Computed values

formula	space group	case	functional	result
Co2Ni2Cu3 intermetallic	Imm2	-1% uniaxial strain parallel to [001]	PBEsol	density of states within about 0.2 eV of the Fermi level 1.064 states/eV per atom; spin polarisation near the Fermi level -66.95 %; largest spin moment on one atom 1.666 μB; energy relative to the unstrained cell 0.814 meV/atom; uniaxial stress, positive in tension -2.523 GPa
palladium platinum boride (PdPtB)	P2/m	biaxially strained by +2.25% in the (001) plane	r2SCAN+SOC	density of states within about 0.2 eV of the Fermi level 0.283 states/eV per atom